Computed values

CeNiAs [P6̄m2, No. 187], neutral cerium vacancy (V(Ce)), supercell of 24 atoms / HISS / density of states within about 0.4 eV of the Fermi level: 0.328 states/eV per atom / spin polarisation near the Fermi level: -1.19 % / net spin moment of the cell: 7.406 μB / largest spin moment on one atom: 0.990 μB
Au₃InGaSb, thin film exposing the (100) face, approximately 8 Å thick, indexed in the ordered unit cell, with Cd on the outermost In sites / SG4 / work function: 4.11 eV
Mn₅Fe₂ [C2/c, No. 15] / GGA-PBEsol / formation energy: -0.07 eV/atom
ordered AlP₀.₄Sb₀.₆ [Imm2, No. 44], neutral hydrogen interstitial (Hᵢ), supercell of 30 atoms / r²SCAN / largest shift of a host atom: 0.636 Å
Zr2S3 [C2/m], (010) surface, 10.7 Å film / HSE (remark: doubtful: it includes the strain energy of another functional's geometry) / surface energy: 0.69 J/m2
copper indium diselenide (CuInSe₂) [I4̄2m, No. 121] / HSE / bulk modulus: 21 GPa; vs lab value: CuInSe2 (chalcopyrite, I-42d): bulk modulus = 48 GPa
ordered PtS₀.₇₅SeTe₀.₂₅ [Cm, No. 8], neutral platinum-on-sulfur antisite defect (Pt(S)) (site 3 of 3), supercell of 24 atoms / HSE / theoretical widest gap near the Fermi level: 0.484 eV / theoretical gap between filled and empty levels: 0.484 eV
HfSnZnN [Cmcm, No. 63] / GGA-PBEsol / volume: 18.0 Å³/atom
TiCo₃ [P6₃/mmc, No. 194], (0001) surface plane, t_film = 6.2 Å / GGA-PBEsol / net magnetic moment: 0.75 μB/atom
BaCaZnAs2 [Cmc21], (110) surface, 12.5 Å film / HSE / electron affinity: 1.68 eV
sulphotsumoite (Bi₃Te₂S), chlorine substituting for tellurium (Cl(Te)) (6-fold site), on 1 of 12 sublattice sites / r2SCAN+D3(BJ) / lattice constant a: 4.334 Å / lattice constant c: 23.69 Å / mean distance from the doped site to its 6 nearest neighbours: 3.248 Å / change in volume per atom: 0.064 %
In₄NP₂As [P1, No. 1], lead substituting for indium (Pb(In)) (site 3 of 4), on 1 of 16 sublattice sites / GGA-PBEsol / substitution energy: 0.82 eV
Sc6Ag5Bi [C2/m], Lu substituting for Sc (next to 6 Ag, 2 Bi and 6 Sc), 1 in 12 / r²SCAN / lattice constant a: 8.482 Å / lattice constant b: 14.82 Å / lattice constant c: 4.906 Å / mean distance from the doped site to its 14 nearest neighbours: 3.259 Å / change in volume per atom: 0.970 %
Ba₃Pt₇B₂ [C2/m, No. 12], carbon substituting for boron (C(B)), on 1 of 6 sublattice sites / GGA-PBEsol / substitution energy: 2.25 eV
ErMn₂Ge₂ [I4/mmm, No. 139] / GGA-PBEsol / lattice constant a: 3.886 Å / lattice constant c: 10.65 Å / density: 8.723 g/cm³ / mean distance to the nearest neighbour: 2.518 Å / shortest distance between two atoms: 2.390 Å; vs lab value: a = 3.977, c = 10.845 Å (CeAl2Ga2 type)
Ni5Ge [Cmmm], (010) surface, 10.4 Å film / HISS (remark: doubtful: it includes the strain energy of another functional's geometry) / surface energy: 1.45 J/m2